First-principles data

crystal	symmetry	case	functional	remark	result
HfZrS4	P-4m2	-	vdW-DF	-	theoretical smallest direct gap 1.020 eV
monoclinic NbMoSe₂Te₂	Pm, monoclinic	-	revTPSS	-	density of states within about 0.4 eV of the Fermi level 0.418 states/eV per atom
tetragonal ordered Hf₀.₂₅Zr₀.₅Ti₀.₂₅O₂	I4̄, tetragonal	-	RPBE	-	theoretical smallest direct gap 3.455 eV
TiW	Cmmm	+3% biaxial strain in the (010) plane	PET-OMAD-S (machine-learned potential)	without LO-TO splitting	top optical phonon 220 cm-1
Co2Pd3Ni3Ge8	Pm	+1.6% biaxial strain in the (100) plane, other dimensions held	DFT-PBEsol	-	density of states within about 0.4 eV of the Fermi level 0.416 states/eV per atom
hexagonal KBa₃Ru₂O₉	P6₃/mmc, hexagonal	-	DFT-PBE	-	shear modulus (Hill average) 28.27 GPa; Young's modulus (Hill average) 70.71 GPa; elastic constant C11 111.9 GPa; elastic constant C12 47.45 GPa; elastic constant C13 24.48 GPa; elastic constant C33 51.28 GPa
tetragonal Pb₂TiSnO₆	I4/mmm, tetragonal	-	DFT-PBE	-	volume 13 Å³/atom
tetragonal Li₇MnAs₄	P4̄2m, tetragonal	-	DFT-PBE	-	lattice constant a 6.135 Å; lattice constant c 6.060 Å; density 2.936 g/cm³; mean distance to the nearest neighbour 2.481 Å